{"compound": "Cd3ZnSe2Te2", "space_group": "Pm", "system": "neutral Cd vacancy (site 3 of 3), 32-atom cell, from the pure elements", "method": "DFT-PBEsol", "formation energy [eV]": 2.47}
{"compound": "Ga₄ZnMgO₈", "space_group": "#160", "system": "neutral missing Ga atom (v_Ga) (6-fold site), 56-atom host supercell, chemical potentials taken from the elemental phases", "method": "optB88-vdW", "remark": "doubtful: it includes the strain energy of another functional's geometry", "formation energy [eV]": 8.75}
{"compound": "In₄CuAu", "space_group": "#123", "system": "neutral Au antisite on the Cu site (Au_Cu), 24-atom host supercell, chemical potentials taken from the elemental phases", "method": "r2SCAN+SOC", "formation energy [eV]": -0.74}
{"compound": "Mo₃TaS₇Te", "space_group": "#156", "system": "neutral missing Mo atom (v_Mo) (site 3 of 3), 36-atom host supercell, chemical potentials taken from the elemental phases", "method": "DFT-HSE06", "remark": "doubtful: it includes the strain energy of another functional's geometry", "formation energy [eV]": 7.28}